Calculated properties

1. CH2CHCHCH2/Rh(211): rev-vdW-DF2 change in zero-point energy upon adsorption 0.02 eV, q_Bader(ads) -0.15 e, work function change upon adsorption at one adsorbate per 1.07 nm² -0.61 eV, wavenumber of the stiffest harmonic adsorbate mode 3076 cm⁻¹
2. gas-phase dissociative ionization e⁻ + Rh(NMe2)2 → Rh(NMe2) + NMe2⁺ + 2 e⁻: ωB97M-V//ωB97X-D3(BJ) (remark: not checked against measurements; a ground state's spin is unsure; the ion is taken intact, though it has a lower isomer) thermodynamic energy threshold E_thr at 0 K 11.32 eV
3. the aqueous cleavage of the Ti-O bond of Ti(OH)3-OSi(OH)3 (a cluster model of a silicate of Ti) by HF2⁻, 3 further explicit waters, etchant at 1 mol/L, a path on which the metal first binds the new group: ωB97M-V/SMD//B3LYP-D4 (remark: this method missed its lab check; the change with temperature is unreliable; the metal has fewer neighbors than in many solids, so may react far more easily than its film; the metal may hold too few waters; ωB97M-V's barriers on metals are below measured ones; forms with a further bridge, which can be much lower, were left out) largest free energy barrier at 80 °C measured from the reactants or any preceding minimum 57.1 kJ mol⁻¹, log10 of the pseudo-first-order Eyring rate constant per bond in s⁻¹ at 80 °C and 1 mol/L etchant 4.4
4. the gas-phase dissociative ionization e⁻ + InHFCl → InHCl + F⁺ + 2 e⁻: CCSD(T)//ωB97X-D3(BJ) (remark: not checked against measurements) thermodynamic energy threshold E_thr at 0 K 22.17 eV
5. gas-phase dissociation SiCl3(acac) → SiCl2(acac) + Cl, acac: acetylacetonato: ωB97M-V//ωB97X-D3(BJ) (remark: not checked against measurements) bond strength (BDE, 0 K) 2.94 eV
6. sinoite (disilicon dinitride oxide), nickel interstitial: HSE06 (remark: a lower state may be missing; this method missed its lab check on levels) E_ZPL (hole capture, initial charge 0) 4.30 eV, lattice reorganization energy λ (h⁺ capture, initial q = 0) 1.90 eV, ⟨ħω⟩ (h⁺ capture, initial q = 0) 57 meV, lower bound to the Huang-Rhys S factor for hole capture at a centre in charge state 0 33.5, classical hole capture barrier from the configuration coordinate diagram (initial charge 0) 0.76 eV, PL band maximum ħω_max for radiative capture of a VBM hole in charge state 0 2.40 eV
7. polar orthorhombic ZrO2 containing Si on 6.25% of the cation sites in a planar arrangement, adjacent cation planes normal to the b axis being filled in turn, unstrained Zr30Si2O64 supercell: r2SCAN (remark: not checked against measurements) lattice constant a 5.301 angstrom, b-axis lattice constant 5.048 angstrom, unit-cell parameter c 5.090 angstrom
8. clean W(110) surface, chlorotrimethylsilane adsorbed, 1.13 nm² of surface per supercell: r²SCAN+rVV10 E_ads of the molecule (negative = bound) -0.80 eV
9. ordered Hf0.5Zr0.5O2 [No. 7], lanthanum substitutional on hafnium, polar orthorhombic phase, Hf and Zr in alternate (001) planes, charge +1, spin 1, about C1 symmetry, nucleus: O with 1 Hf at 2.01 Å, 1 Zr at 2.15 Å, 1 O at 2.31 Å and 1 La at 2.49 Å, 2.31 Å from the atom with the most spin: HSE06 (remark: a lower, rearranged state exists; the defect's images may have set the spin's place) smallest-magnitude principal value of the ¹⁷O hyperfine tensor 5.50 MHz, intermediate-magnitude principal value of the ¹⁷O hyperfine tensor 6.06 MHz, oxygen-17 hyperfine interaction tensor eigenvalue farthest from zero -77.5 MHz, core spin-polarisation contribution to A_iso(¹⁷O) 23.9 MHz
10. wurtzite aluminium nitride, nitrogen vacancy, charge 0, spin 1/2, about Cs symmetry, nucleus: N with 4 Al at 1.88 to 1.90 Å, 4.82 Å from the atom with the most spin, mean of 2 alike: HSE06 ¹⁴N Fermi contact hyperfine constant 15.0 MHz, b(¹⁴N) in A∥ = a + 2b 1.56 MHz, ¹⁴N NQCC 0.18 MHz, nuclear quadrupole coupling asymmetry η 0.86, Voronoi spin population of the atom 0.037 electrons, s-projected spin magnetization within the atom's PAW sphere 0.005 electrons
11. wurtzite AlN with Y on an Al site and O on an N site, paired, at the 180° domain wall on (11-20), armchair inversion DW, two-site defect carrying charge +1 at (0.333, 0.667, 0) and (-0.333, 0.333, 0) in the high-symmetry nonpolar cell, 1 per 107 Å² of DW, motion in the flat-wall approximation: LDA on r²SCAN+rVV10 geometries (remark: not checked against measurements) activation energy for motion of an equal area of pristine domain wall 1.946 eV
12. gaseous RhMeF2⁺, quartet, cation of: difluoro(methyl)rhodium: ωB97M-V//ωB97X-D3(BJ) (remark: the doublet is spin-contaminated, so the true gap may differ much) electronic energy of the doublet relative to the quartet 0.45 eV